Computed values

Crystal & Symmetry & Method & Remark & Polycrystalline shear wave velocity [km s⁻¹] & Debye characteristic temperature from elastic data [K] \\
\hline
Hf2ZrAuN & P4/mmm & HSE06 hybrid DFT & - & 2.796 & 359.4 \\
Sn3Si6C & Imm2 & DFT (PBEsol) & - & 3.223 & 384.0 \\
VCr3Pt12 & Im-3m & DFT-LDA & - & 2.623 & 361.3 \\
triclinic TaV5Nb & P-1, triclinic & PET-OMat-S (machine-learned potential) & - & 1.743 & 239.2 \\
monoclinic Co3RuAg6Cu6 & Pm, monoclinic & MACE-MPA-0 (machine-learned potential) & - & 2.136 & 293.6 \\
CoNi5Ga2 & I4/mmm & SevenNet-l3i5 (machine-learned potential) & - & 2.776 & 411.4 \\
orthorhombic Y3NbO7 & C2221, orthorhombic & DFT (PBEsol) & - & 3.852 & 541.6 \\
orthorhombic BaSrAu3 & Amm2, orthorhombic & PET-OMAD-S (machine-learned potential) & - & 1.265 & 139.3 \\
monoclinic CsKO & C2/m, monoclinic & r2SCAN meta-GGA & doubtful: it relaxed to a cell whose proportions differ from the given one's by over 8% & 1.138 & 121.3 \\
orthorhombic PdCu3Ag5 & Imm2, orthorhombic & MACE-MPA-0 (machine-learned potential) & - & 1.857 & 247.8 \\
monoclinic GaAlS2Se & Cm, monoclinic & DFT (PBEsol) & - & 2.450 & 286.4 \\
Zn3Cd3Sn5GeAs12 & P1 & MACE-MPA-0 (machine-learned potential) & - & 1.905 & 211.5 \\
LaPd2ZnHg & F222 & DFT (PBEsol) & - & 1.299 & 161.2 \\
monoclinic ordered TaPtSi0.75Ge0.25 & Cm, monoclinic & MACE-MPA-0 (machine-learned potential) & - & 1.842 & 245.3 \\
tetragonal ZnCuO2 & P4/mmm, tetragonal & DFT (PBEsol) & - & 2.829 & 449.2 \\
orthorhombic CdIn2SnAs2P2 & Fmm2, orthorhombic & r2SCAN meta-GGA & - & 2.415 & 267.4 \\
triclinic ordered Fe3Al0.5In1.5Si3 & P1, triclinic & SevenNet-0 (machine-learned potential) & - & 2.369 & 334.2 \\
monoclinic MgCd3Zn2Te3Se3 & Cm, monoclinic & MACE-MPA-0 (machine-learned potential) & - & 1.782 & 189.9 \\
monoclinic ordered In0.25Al0.75P0.75As0.25 & Pm, monoclinic & r2SCAN meta-GGA & - & 3.615 & 425.6 \\
NaLi2Lu3Rh3Sb3 & Imm2 & DFT (PBEsol) & - & 2.360 & 301.4 \\
monoclinic In3GaAl2P6 & Cm, monoclinic & PET-OMAD-S (machine-learned potential) & - & 2.950 & 346.1 \\
triclinic Au3Te6Br2Cl & P1, triclinic & r²SCAN+D3(BJ) & - & 1.223 & 133.0 \\
orthorhombic ordered Nb2WSi1.5Ge0.5 & Amm2, orthorhombic & MACE-MPA-0 (machine-learned potential) & - & 3.320 & 444.0 \\
monoclinic ordered HfTe0.75Se0.25 & C2, monoclinic & PET-OMat-S (machine-learned potential) & - & 2.300 & 269.8 \\